Simulation summary

We ran HSE on C12H10N2O4S (space group P-1, No. 2) and found that its theoretical least direct gap is 3.14 eV and its theoretical band gap with spin-orbit coupling is 3.06 eV.
We ran HSE on PuK2Cl4F2 (space group C2/m, No. 12) and found that its theoretical least direct gap is 3.00 eV.
We ran HSE on V2SrCs2O7 (space group C2/c, No. 15) and found that its theoretical least direct gap is 5.23 eV and its theoretical band gap with spin-orbit coupling is 5.14 eV.
We ran HSE on Zr2AgF11 (space group Ibam, No. 72) and found that its theoretical least direct gap is 2.82 eV and its theoretical band gap with spin-orbit coupling is 2.81 eV.
We ran HSE on GaPb3Cl7 (space group C2/m, No. 12) and found that its theoretical least direct gap is 4.28 eV, its theoretical band gap with spin-orbit coupling is 3.44 eV and its theoretical least direct gap with spin-orbit coupling is 3.73 eV.
We ran r2SCAN+U on NiPtHfO6 (space group P42nm) and found that its theoretical least direct gap is 0.18 eV and its theoretical band gap with spin-orbit coupling is 0.00 eV.
We ran r2SCAN+rVV10 on UK7S6 (space group R3, No. 146) and found that its theoretical least direct gap is 1.42 eV and its theoretical band gap with spin-orbit coupling is 1.21 eV.
When AlIn2LaSe6 (space group C2/c, No. 15) is calculated with HSE, the theoretical least direct gap is 2.20 eV and the theoretical band gap with spin-orbit coupling is 2.10 eV.
We ran HSE on K2PtCl6-type cesium hexachlorotechnetate and found that its theoretical least direct gap is 3.35 eV.
We ran HSE on Cs2RbMgI5 (space group Immm) and found that its theoretical least direct gap is 4.05 eV, its theoretical band gap with spin-orbit coupling is 3.89 eV and its theoretical least direct gap with spin-orbit coupling is 3.89 eV.
When PaPm2Rb2Se6 (space group C2/m, No. 12) is calculated with r2SCAN+rVV10 (remark: 4f levels left out), the theoretical least direct gap is 0.74 eV and the theoretical band gap with spin-orbit coupling is 0.62 eV.
We ran r2SCAN+rVV10 on Cd3MgRbSb3 (space group Pmm2, No. 25) and found that its theoretical least direct gap is 0.26 eV and its theoretical band gap with spin-orbit coupling is 0.10 eV.